Compound, System, Method, Remark, Density of states at the Fermi level [states/(eV atom)]
amorphous Rh80P20, melt-quenched, LDA on PBEsol geometries, a learned potential made the glass, 1.2